formula & system & method & remark & result \\
\hline
surface reaction MoF5(ads) + Si(ads) → MoF4(ads) + SiF(ads) on Mo(110) & - & r2SCAN+rVV10//rev-vdW-DF2 & this method puts whole depositions too far uphill & reaction energy with each species adsorbed separately -0.77 eV \\
amorphous SiO2 dried to 1.4 free OH per nm², with strained Si atoms exposed & reaction O-H* + PH3 → O-PH2* + H2, simulation cell cross-section 1.45 nm² & optB88-vdW//r2SCAN+rVV10 & not checked against measurements; one patch of a glass that a learned potential made; other bonds change too; the slab has a lower form & energy change of reaction from isolated reactants to adsorbed products -0.02 eV; reaction energy from the separated reactants to the separated products 0.02 eV; ΔE_des (gaseous product) 0.04 eV \\